scalar-relativistic r2SCAN predicts that an isolated pair of neutral F and Xe atoms (lowest electronic state found) has an E_HOMO at R = 1.1 Å of -3.07 eV, an E_HOMO at R = 1.2 Å of -3.16 eV, an E_HOMO at R = 1.3 Å of -3.30 eV, an E_HOMO at R = 1.4 Å of -3.52 eV, an E_HOMO at R = 1.5 Å of -3.88 eV and an E_HOMO at R = 1.6 Å of -4.35 eV.
HSE06 predicts that Ba substituting for Hf in m-HfO2 (N↑ − N↓ equivalent to 1 μB at q = +1 and 0 μB at q = 0) (remark: from an extrapolated curve; such values missed their lab check) has an energy released on relaxing charge state +1 from the equilibrium geometry of charge state 0 to its own of 1.06 eV and a mean number of phonons emitted (Huang–Rhys factor) on relaxing in charge state +1 from the charge 0 geometry of 30.